Task: estimate the r²SCAN result for Li6CrF12 in R-3.
Answer: field gradient Vzz (Li) -0.122 ×10²¹ V/m², field gradient's asymmetry (Li) 0.41, quadrupole coupling size (Li) 0.118 MHz, highest NQR line (Li) 0.061 MHz, field gradient Vzz (Cr) -0.79 ×10²¹ V/m² and field gradient's asymmetry (Cr) 0.00

Task: estimate the r2SCAN+rVV10 result for Rb<sub>2</sub>PoBr<sub>6</sub> in I4/m, #87.
Answer: field gradient Vzz (Rb) -1.47 ×10²¹ V/m², field gradient's asymmetry (Rb) 0.00, quadrupole coupling size (Rb) 4.75 MHz, highest NQR line (Rb) 2.37 MHz, field gradient Vzz (Po) 3.98 ×10²¹ V/m² and field gradient's asymmetry (Po) 0.00

Q: What does r²SCAN give for Y<sub>2</sub>Zn<sub>2</sub>Ga in Cmmm, #65?
A: The field gradient Vzz (Ga) is 5.93 ×10²¹ V/m², the field gradient's asymmetry (Ga) is 0.75, the quadrupole coupling size (Ga) is 24.5 MHz and the highest NQR line (Ga) is 13.4 MHz.

Q: What does r²SCAN give for Ti<sub>6</sub>Pt<sub>7</sub>Al<sub>16</sub> in Fm-3m, #225?
A: The field gradient Vzz (Ti) is 1.55 ×10²¹ V/m², the field gradient's asymmetry (Ti) is 0.00, the quadrupole coupling size (Ti) is 9.26 MHz and the highest NQR line (Ti) is 1.98 MHz.

Q: What does r²SCAN give for K<sub>3</sub>Tl<sub>3</sub>PtO<sub>8</sub> in R-3m, #166?
A: The field gradient Vzz (K) is -4.27 ×10²¹ V/m², the field gradient's asymmetry (K) is 0.10, the quadrupole coupling size (K) is 6.22 MHz, the highest NQR line (K) is 3.12 MHz, the field gradient Vzz (Tl) is 24.7 ×10²¹ V/m² and the field gradient's asymmetry (Tl) is 0.11.

Q: What does r²SCAN give for CaYPt in C2/m, #12?
A: The field gradient Vzz (Ca) is -5.31 ×10²¹ V/m², the field gradient's asymmetry (Ca) is 0.27, the quadrupole coupling size (Ca) is 5.24 MHz, the highest NQR line (Ca) is 1.11 MHz, the field gradient Vzz (Y) is 9.95 ×10²¹ V/m² and the field gradient's asymmetry (Y) is 0.38.

Task: estimate the r2SCAN+rVV10 result for RbOsCl2F6 in Pmmn.
Answer: field gradient Vzz (Rb) -4.47 ×10²¹ V/m², field gradient's asymmetry (Rb) 0.08, quadrupole coupling size (Rb) 14.4 MHz, highest NQR line (Rb) 7.23 MHz, field gradient Vzz (Cl) 55.8 ×10²¹ V/m² and field gradient's asymmetry (Cl) 0.02

Task: estimate the r2SCAN+U+rVV10 result for Cs2LiVCl6 in P-3m1.
Answer: field gradient Vzz (Cs) 3.31 ×10²¹ V/m², field gradient's asymmetry (Cs) 0.29, quadrupole coupling size (Cs) 0.275 MHz, highest NQR line (Cs) 0.058 MHz, field gradient Vzz (Li) 0.039 ×10²¹ V/m² and field gradient's asymmetry (Li) 0.00

Task: estimate the r²SCAN result for BiZrIrO<sub>6</sub> in P-31c, #163.
Answer: field gradient Vzz (Bi) -8.01 ×10²¹ V/m², field gradient's asymmetry (Bi) 0.00, quadrupole coupling size (Bi) 81.7 MHz, highest NQR line (Bi) 13.6 MHz, field gradient Vzz (Zr) 5.13 ×10²¹ V/m² and field gradient's asymmetry (Zr) 0.00

Q: What does r2SCAN+rVV10 give for NH3BH3 in Cmc21?
A: The field gradient Vzz (N) is -2.75 ×10²¹ V/m², the field gradient's asymmetry (N) is 0.00, the quadrupole coupling size (N) is 1.36 MHz, the highest NQR line (N) is 1.02 MHz, the field gradient Vzz (B) is 1.45 ×10²¹ V/m² and the field gradient's asymmetry (B) is 0.13.

Task: estimate the r²SCAN result for Cs<sub>2</sub>PbZrO<sub>4</sub> in Pmmn, #59.
Answer: field gradient Vzz (Cs) 12.8 ×10²¹ V/m², field gradient's asymmetry (Cs) 0.08, quadrupole coupling size (Cs) 1.06 MHz, highest NQR line (Cs) 0.227 MHz, field gradient Vzz (Pb) -34.2 ×10²¹ V/m² and field gradient's asymmetry (Pb) 0.84

Q: What does r²SCAN give for KLiO in Cmce, #64?
A: The field gradient Vzz (K) is 0.84 ×10²¹ V/m², the field gradient's asymmetry (K) is 0.52, the quadrupole coupling size (K) is 1.22 MHz, the highest NQR line (K) is 0.636 MHz, the field gradient Vzz (Li) is 0.63 ×10²¹ V/m² and the field gradient's asymmetry (Li) is 0.30.

Task: estimate the r2SCAN+rVV10 result for K<sub>2</sub>MoOS<sub>3</sub> in Pnma, #62.
Answer: field gradient Vzz (Mo) -2.73 ×10²¹ V/m², field gradient's asymmetry (Mo) 0.59, quadrupole coupling size (Mo) 1.45 MHz, highest NQR line (Mo) 0.411 MHz, field gradient Vzz (O) -0.085 ×10²¹ V/m² and field gradient's asymmetry (O) 0.12

Q: What does r²SCAN give for CrPd<sub>4</sub> in I4/m, #87?
A: The field gradient Vzz (Cr) is 0.45 ×10²¹ V/m², the field gradient's asymmetry (Cr) is 0.00, the quadrupole coupling size (Cr) is 1.61 MHz, the highest NQR line (Cr) is 0.807 MHz, the field gradient Vzz (Pd) is 2.78 ×10²¹ V/m² and the field gradient's asymmetry (Pd) is 0.82.

Q: What does r²SCAN give for Cu<sub>2</sub>ZnSnSe<sub>3</sub>S in P1, #1?
A: The field gradient Vzz (Zn) is -0.76 ×10²¹ V/m², the field gradient's asymmetry (Zn) is 0.42, the quadrupole coupling size (Zn) is 2.23 MHz, the highest NQR line (Zn) is 0.648 MHz, the field gradient Vzz (Sn) is 1.69 ×10²¹ V/m² and the field gradient's asymmetry (Sn) is 0.12.

Q: What does r²SCAN give for ZrAgB in P-3m1?
A: The field gradient Vzz (B) is -0.17 ×10²¹ V/m², the field gradient's asymmetry (B) is 0.00, the quadrupole coupling size (B) is 0.163 MHz and the highest NQR line (B) is 0.081 MHz.

Q: What does r²SCAN give for Y<sub>2</sub>Rh<sub>5</sub>AgB<sub>2</sub> in P4/mbm, #127?
A: The field gradient Vzz (Y) is 8.32 ×10²¹ V/m², the field gradient's asymmetry (Y) is 0.57, the field gradient Vzz (Ag) is -0.53 ×10²¹ V/m², the field gradient's asymmetry (Ag) is 0.00, the field gradient Vzz (B) is 0.46 ×10²¹ V/m² and the field gradient's asymmetry (B) is 0.57.

Task: estimate the r²SCAN result for Y4GaN3 in P63/mmc.
Answer: field gradient Vzz (Ga) -20.9 ×10²¹ V/m², field gradient's asymmetry (Ga) 0.00, quadrupole coupling size (Ga) 86.2 MHz and highest NQR line (Ga) 43.1 MHz

Task: estimate the r2SCAN+U result for Na<sub>3</sub>Cd<sub>2</sub>FeO<sub>6</sub> in C2/m, #12.
Answer: field gradient Vzz (Cd) 7.94 ×10²¹ V/m², field gradient's asymmetry (Cd) 0.24, field gradient Vzz (Fe) -1.58 ×10²¹ V/m² and field gradient's asymmetry (Fe) 0.09

Q: What does r²SCAN give for Ra2ZnTeO6 in Fm-3m?
A: The field gradient Vzz (Ra) is 0.00 ×10²¹ V/m², the field gradient Vzz (Zn) is 0.00 ×10²¹ V/m², the field gradient Vzz (Te) is 0.00 ×10²¹ V/m², the field gradient Vzz (O) is 14.0 ×10²¹ V/m², the field gradient's asymmetry (O) is 0.00 and the quadrupole coupling size (O) is 8.66 MHz.

Q: What does r²SCAN give for La<sub>2</sub>Pd<sub>3</sub>PtSn<sub>4</sub> in P-4m2, #115?
A: The field gradient Vzz (La) is 2.27 ×10²¹ V/m², the field gradient's asymmetry (La) is 0.46, the quadrupole coupling size (La) is 11.3 MHz and the highest NQR line (La) is 2.37 MHz.

Task: estimate the r2SCAN+rVV10 result for ordered RbI<sub>0.5</sub>Cl<sub>0.5</sub> in R-3m, #166.
Answer: field gradient Vzz (Rb) 0.28 ×10²¹ V/m², field gradient's asymmetry (Rb) 0.00, quadrupole coupling size (Rb) 0.905 MHz, highest NQR line (Rb) 0.452 MHz, field gradient Vzz (I) 4.42 ×10²¹ V/m² and field gradient's asymmetry (I) 0.00

Q: What does r²SCAN give for Pd<sub>7</sub>GeAs<sub>2</sub> in I4/mmm, #139?
A: The field gradient Vzz (Ge) is -1.09 ×10²¹ V/m², the field gradient's asymmetry (Ge) is 0.00, the quadrupole coupling size (Ge) is 5.17 MHz, the highest NQR line (Ge) is 0.861 MHz, the field gradient Vzz (As) is -3.39 ×10²¹ V/m² and the field gradient's asymmetry (As) is 0.00.

Q: What does r²SCAN give for Y3RuIn in Fmmm?
A: The field gradient Vzz (Ru) is -9.33 ×10²¹ V/m², the field gradient's asymmetry (Ru) is 0.70, the quadrupole coupling size (Ru) is 104 MHz, the highest NQR line (Ru) is 28.9 MHz, the field gradient Vzz (In) is 2.06 ×10²¹ V/m² and the field gradient's asymmetry (In) is 0.36.